Simulation summary

r²SCAN predicts that Gd2Y2O4TeF2 (space group I4/mmm) has a volume per atom of 16.2 Å³/atom.
r²SCAN gives C11b NbSi2(001) surface a work function φ of 4.20 eV. Experiment gives NbSi2 (P6222) a work function of 4.2 eV.